Simulation summary

At the HISS level, an O vacancy with added 2 H near the interface of amorphous HfO2 on amorphous SiO2 (2.7 Å into the amorphous HfO2 from interface 1) (remark: one site in one model; a metastable level in HSE06; the glass itself may hold the carrier; the same calculation in HSE06 missed its lab check) shows an ε(0/-1) − E_VBM, a-HfO₂ of 5.79 eV.
According to TASK, missing O atom with 2 H atoms added, near the boundary of amorphous HfO₂ on amorphous Al₂O₃ (0.1 Å into the a-Al₂O₃ from interface 1) (remark: one site in one model; a metastable level in HSE06; the passivant doesn't stay bonded at the defect; includes a wider rearrangement of the stack; the same calculation in HSE06 missed its lab check) has an ε(+4/+3) − E_VBM, a-HfO₂ of 4.94 eV and an ε(+3/+2) − E_VBM, a-HfO₂ of 0.05 eV.